| Crystal | Theory | Remark | High-frequency dielectric constant ε_∞ | Relative permittivity ε_r (static) |
|---|---|---|---|---|
| amorphous Si75Ca25 oxide | r2SCAN+rVV10 | a learned potential made the glass | 2.42 | 6.03 |
| amorphous Si65B29Y6 oxynitride with 38% N | r2SCAN+rVV10 | a learned potential made the glass | 2.92 | 6.12 |
| Hf₀.₃₅Ti₀.₃₅Zr₀.₃O₂ glass | r2SCAN+rVV10 | a learned potential made the glass | 4.71 | 22.0 |
| amorphous Si80Mg20 oxynitride with 16% N | r2SCAN+rVV10 | a learned potential made the glass | 2.58 | 5.62 |
| amorphous Ta46Ti31Pb23 oxide | r2SCAN+rVV10 | a learned potential made the glass | 4.61 | 23.4 |
| amorphous Hf82La18 oxide | r2SCAN+rVV10 | a learned potential made the glass | 4.38 | 23.0 |
| Hf₀.₆₇Y₀.₁₉Zr₀.₁₄OxNy glass (N/(N+O) = 0.47) | r2SCAN+rVV10 | a learned potential made the glass | 5.76 | 24.7 |
| amorphous B42C41Si10H7 at 2.721 g/cm³ | r2SCAN+rVV10 | a learned potential made the glass; the glass is under strong stress | 9.18 | 14.2 |
| Hf₀.₆₇Zr₀.₂Si₀.₁₃O₂ glass | r2SCAN+rVV10 | a learned potential made the glass | 4.18 | 17.8 |
| B₆₂C₉N₂₉ glass (ρ = 3.236 g/cm³) | r2SCAN+rVV10 | a learned potential made the glass; the glass is under strong stress | 9.05 | 15.1 |
| amorphous Al54Ba25Si16Sr5 oxynitride with 12% N | r2SCAN+rVV10 | a learned potential made the glass | 2.92 | 10.2 |
| amorphous Si55B45 oxynitride with 37% N | r2SCAN+rVV10 | a learned potential made the glass | 2.74 | 4.85 |
| As₁₇Ge₂₆Sb₁₃Se₄₄ glass | r2SCAN+rVV10 | a learned potential made the glass | 11.0 | 19.7 |
| amorphous Si55B23Al22 oxynitride with 50% N | r2SCAN+rVV10 | a learned potential made the glass | 3.18 | 6.64 |
| B₀.₅₅Al₀.₂₄Ge₀.₁₂Si₀.₀₉O₁.₆₀₅ glass | r2SCAN+rVV10 | a learned potential made the glass; the cells have voids | 2.29 | 4.65 |
| Ga₀.₆₈In₀.₂₅Zn₀.₀₇O₁.₄₆₅ glass | r2SCAN+rVV10 | a learned potential made the glass | 3.79 | 12.8 |
| Zn₀.₆Si₀.₂W₀.₂O₁.₆ glass | r2SCAN+rVV10 | a learned potential made the glass | 3.49 | 11.0 |
| amorphous Si73Zr20Ca7 oxynitride with 42% N | r2SCAN+rVV10 | a learned potential made the glass | 3.54 | 10.1 |
| (SiO₂)₀.₇₀₅(CaO)₀.₁₀₄(Na₂O)₀.₁₃₂(MgO)₀.₀₅₉ glass | r2SCAN+rVV10 | a learned potential made the glass | 2.32 | 6.22 |
| amorphous Si61Ca39 oxynitride with 45% N | r2SCAN+rVV10 | a learned potential made the glass | 3.29 | 10.2 |
| Ta₀.₅₉Lu₀.₂₂Si₀.₁₉O₂.₁₈₅ glass | r2SCAN+rVV10 | a learned potential made the glass | 3.74 | 14.7 |
| Ta₀.₅₂Ba₀.₁₉La₀.₁₇Ge₀.₁₂O₁.₉₈₅ glass | r2SCAN+rVV10 | a learned potential made the glass | 3.86 | 18.6 |
| Hf₀.₇Sc₀.₃OxNy glass (N/(N+O) = 0.5) | r2SCAN+rVV10 | a learned potential made the glass | 5.96 | 24.7 |
| Si₀.₆₃Ca₀.₁₄Zn₀.₁₂B₀.₁₁O₁.₆₈₅ glass | r2SCAN+rVV10 | a learned potential made the glass | 2.40 | 5.72 |
| Si₀.₈₇Zr₀.₁₃O₂ glass | r2SCAN+rVV10 | a learned potential made the glass; the cells have voids | 2.32 | 4.59 |
| amorphous Ta48Hf40Si12 oxide | r2SCAN+rVV10 | a learned potential made the glass | 3.92 | 15.1 |
| In₀.₆₈Al₀.₂Si₀.₀₆Sn₀.₀₆O₁.₅₆ glass | r2SCAN+rVV10 | a learned potential made the glass | 3.94 | 14.2 |
| Si₀.₆₇Zr₀.₁₈Al₀.₁₅O₁.₉₂₅ glass | r2SCAN+rVV10 | a learned potential made the glass | 2.52 | 5.99 |
| Al₀.₇Si₀.₃OxNy glass (N/(N+O) = 0.5) | r2SCAN+rVV10 | a learned potential made the glass | 3.45 | 8.78 |
| amorphous Pb46Bi39W15 oxide | r2SCAN+rVV10 | a learned potential made the glass | 5.00 | 24.2 |
| As₁₁Ge₅Se₈₄ glass | r2SCAN+rVV10 | a learned potential made the glass | 7.79 | 10.3 |
| Si₀.₇₂H₀.₂₃N₀.₀₅ glass (ρ = 2.150 g/cm³) | r2SCAN+rVV10 | a learned potential made the glass | 12.4 | 14.0 |